Computed values

At the rev-vdW-DF2 level, 1T-hafnium(IV) selenide (space group P3̄m1, no. 164) (at 1 GPa) shows a volume per atom of 24.1 Å3/atom.